Within r²SCAN+rVV10, C8H16N2S4 (P21/c) is found to have an effective mass of electrons in the [101] direction of 3.2 m_e, a conduction-band effective mass along b of 5.4 m_e and an effective mass mn* for electrons 23° away from the a axis of 7.2 m_e.

Zn2HfCl8 (C2/m) was studied in r²SCAN+rVV10, where its conduction-band effective mass along b equals 3.5 m_e and its effective mass mn* for electrons 4° away from the a axis equals 32 m_e.

AgPd(CO3)2 (P-1) was studied in DFT-r2SCAN, where its me* at 11° from [1−10] equals 4.7 m_e, its electron effective mass m* along a direction tilted 20° from the reciprocal axis b* equals 11 m_e and its effective electron mass at 14° to the c direction equals 17 m_e.

Within DFT-r2SCAN, Bi(TeO3)F (P2_1/m) is found to have a me* at 9° from [101] of 0.71 m_e, a conduction-band effective mass along b of 1.2 m_e and a me* (24° from a*) of 2.6 m_e.